First-principles data

When orthorhombic Ta₂O₃F₃ [Pmmm, #47] is calculated with DFT (r2SCAN), the density ρ is 6.29 g/cm³, the cohesive energy is 6.52 eV atom⁻¹ and the electronic density of states at the Fermi level N(E_F) is 0.252 per eV per atom.
When orthorhombic Mn₃As₂ [Ibam, #72] is calculated with DFT (r2SCAN), the density ρ is 5.02 g/cm³ and the cohesive energy is 3.52 eV atom⁻¹.